VASP (PBEsol) gives zinc-doped GaSb with a dopant concentration of 10^18.7 cm⁻³, annealed at 400 °C after growth at 700 °C, an anion share of 0.6 and a hydrogen partial pressure of 10^−1 bar a log10 of the holes per cm³ of 19.50, an acceptor level of 0.0105 eV, a log10 of the compensating charge per cm³ of 14.83 and a supersaturation of -0.846 eV.
Our DFT code (r²SCAN) predicts that cadmium-doped GaSe with a dopant concentration of 10^18.5 cm⁻³, grown at 575 °C and anion share 0.7 has a log10 of the holes per cm³ of 17.85, an acceptor level of 0.124 eV, a log10 of the compensating charge per cm³ of 16.52 and a supersaturation of 0.416 eV.
VASP (PBEsol with hybrid band edges) predicts that 4H-SiC, doped with 10^20.7 cm⁻³ Al, grown at 2000 °C with anion share 0.5 and 10^−1 bar of hydrogen, annealed at 1200 °C (remark: hydrogen from H2 or its compound with the anion, whichever gives it the lower chemical potential) has a log10 of the holes per cm³ of 17.79, a log10 of the solubility per cm³ of 20.01 and a supersaturation of 0.472 eV.
VASP (PBEsol) gives aluminum-doped 4H-SiC with a doping concentration of 10^18.35 cm⁻³, annealed at 1600 °C after growth at 2100 °C, an anion share of 1 and a hydrogen pressure of 10^−4 bar (remark: hydrogen from H2 or its compound with the anion, whichever gives it the lower chemical potential) a log10 of the holes per cm³ of 17.71, an acceptor level of 0.160 eV, a log10 of the solubility per cm³ of 20.62 and a supersaturation of -1.56 eV.
VASP (PBEsol) predicts that sodium-doped SnSe with a dopant concentration of 10^19.03 cm⁻³, annealed at 250 °C after growth at 380 °C, an anion share of 1 and a hydrogen partial pressure of 10^−2 bar has a log10 of the holes per cm³ of 19.81, a log10 of the solubility per cm³ of 20.46 and a supersaturation of -0.338 eV.
VASP (PBEsol with hybrid band edges) predicts that beryllium-doped GaAs with a dopant concentration of 10^19.9 cm⁻³, grown at 1000 °C and anion share 0.65 has a log10 of the holes per cm³ of 19.89, a log10 of the compensating charge per cm³ of 17.97 and a supersaturation of -0.298 eV.
Our DFT code (r²SCAN) gives zinc-doped GaAs with a dopant concentration of 10^19.3 cm⁻³, annealed at 550 °C after growth at 950 °C, an anion share of 0.45 and a hydrogen partial pressure of 10^−1 bar a log10 of the holes per cm³ of 19.30, an acceptor level of 0.0222 eV, a log10 of the compensating charge per cm³ of 13.31 and a supersaturation of -0.783 eV.
HSE (33% exact exchange) defect energies in mass action predicts that sodium-doped SnS with a dopant concentration of 10^20 cm⁻³, grown at 700 °C and anion share 1 has a log10 of the holes per cm³ of 20.05, a log10 of the solubility per cm³ of 20.22 and a supersaturation of -0.0932 eV.
HSE06 defect energies in mass action gives niobium-doped MoS<sub>2</sub> with a dopant concentration of 10^17.6 cm⁻³, grown at 700 °C and anion share 0.6 a log10 of the holes per cm³ of 16.87 and a supersaturation of -0.988 eV.
Our DFT code (r²SCAN) gives AlSb, doped with 10^18.7 cm⁻³ Ge, grown at 900 °C with anion share 0.4 a log10 of the holes per cm³ of 18.70 and a supersaturation of -0.622 eV.
VASP (PBEsol with hybrid band edges) gives Ga-doped Si with a doping level of 10^19.85 cm⁻³ and a growth temperature of 900 °C a log10 of the holes per cm³ of 19.85, a log10 of the compensating charge per cm³ of 16.13, a log10 of the solubility per cm³ of 19.47 and a supersaturation of 0.179 eV.
Our DFT code (r²SCAN) predicts that beryllium-doped BP with a dopant concentration of 10^18.5 cm⁻³, grown at 1100 °C and anion share 1 has a log10 of the holes per cm³ of 18.27, a log10 of the compensating charge per cm³ of 14.18, a log10 of the solubility per cm³ of 18.22 and a supersaturation of 0.0939 eV.